{"compound": "polar Pca2₁ phase of HfO₂ with 6.25 cat.% Sn", "system": "coherent with the (001) plane of the polar phase at 0% biaxial strain, in its own most stable orientation, one SQS supercell (Hf₃₀Sn₂O₆₄)", "method": "r²SCAN+rVV10", "remark": "not checked against measurements", "shortest pseudocubic lattice parameter [Å]": 5.015, "middle pseudocubic lattice parameter [Å]": 5.046, "long-axis lattice parameter of the pseudocubic cell [Å]": 5.235}